Simulation summary

Cd5S2Se3 (space group #119), (100) surface plane, t_film = 4.2 Å by PET-OMAD-S+D3(BJ) (machine-learned potential) -> surface energy 0.52 J/m2
MoOCl3 (space group C2), N substituting for O, 1 in 6 by r2SCAN+rVV10 -> calculated maximum gap around the Fermi energy 1.106 eV, calculated HOMO-LUMO energy gap ΔEHL 0.431 eV
L12 CrPt3, Ge at the Pt position (Ge_{Pt}), with 4.17% germanium by HSEsol (remark: doubtful: the cells may be in different spin or electronic states, so their differences needn't come from the stated change) -> near-Fermi-level density of states (DOS, window half-width ≈ 0.4 eV) 0.533 states/eV per atom, spin polarization around the Fermi energy 31.36 %, net μ_spin per cell 25.75 μB, largest single-site spin moment (m_max) 3.441 μB
enargite Cu3AsS4, Hg at the Cu position (Hg_{Cu}) (site 1 of 2), on 1 of 12 sublattice sites by HSE -> calculated HOMO-LUMO energy gap ΔEHL 0.000 eV